{"formula": "beta-Si3N4", "sg": "P63/m", "case": "vacancy of N, charge -2, spin 1/2, on the N site with 3 Si at a mean 1.74 Å, about Cs symmetry, nucleus: N with 3 Si at 1.73 to 1.74 Å, 3.4 Å from the atom with the most spin, mean of 2 alike", "xc": "HSE", "isotropic ¹⁴N hyperfine coupling a [MHz]": 2.76, "axial ¹⁴N hyperfine coupling b (A∥ = a + 2b) [MHz]": 0.61, "quadrupole coupling eQVzz/h of ¹⁴N [MHz]": -2.33, "field-gradient asymmetry η": 0.14, "net spin on the atom (in its Voronoi cell) [electrons]": 0.018, "net s spin on the atom (in its PAW sphere) [electrons]": 0.001}
{"formula": "hexagonal gallium mononitride", "case": "Ni in an interstitial position, charge +1, spin 1/2, about Cs symmetry, nucleus: N with 4 Ga at 1.94 to 2.07 Å and 1 Ni at 1.98 Å, 1.98 Å from the atom with the most spin, mean of 2 alike", "xc": "DD-PBE0 on HSE06 geometries", "isotropic ¹⁴N hyperfine coupling a [MHz]": 6.52, "axial ¹⁴N hyperfine coupling b (A∥ = a + 2b) [MHz]": 2.20, "quadrupole coupling eQVzz/h of ¹⁴N [MHz]": 0.91, "net spin on the atom (in its Voronoi cell) [electrons]": 0.030}